We ran r2SCAN+rVV10//rev-vdW-DF2 on the reaction AlH3(N(CH3)3)* → AlH3* + N(CH3)3* on Ru(0001) precovered with 1.3 hfac per nm² (1.59 nm² cell, hfac: hexafluoroacetylacetonate) (remark: the same calculation in rev-vdW-DF2 missed its lab check on clean surfaces' barriers; the clean surface's value is doubtful; the clean surface's cell may differ in width) and found that its energy of the transition state less that on the clean surface, both relative to the gas is 0.04 eV.